CoCuAg8 [Cmmm], on the lattice of CoCuPt8; SOGGA; spin polarisation in the vicinity of the Fermi level: -57.54 %; highest spin magnetic moment among all atomic sites: 1.436 μB
AsOCl [P4/nmm]; rev-vdW-DF2; formation energy: -0.96 eV atom⁻¹
Hf₂Cd [I4/mmm], using the Hf₂Sb cell parameters; r2SCAN+SOC; electronic density of states near the Fermi level (within about 0.2 eV): 0.901 states/eV per atom; average vF: 3.827 10⁵ m/s
NbSi2 [Cmcm]; HSEsol; computed band gap Eg: 0.00 eV; vs observed: NbSi2 (phase not stated): band gap = 0 eV (metallic, no gap)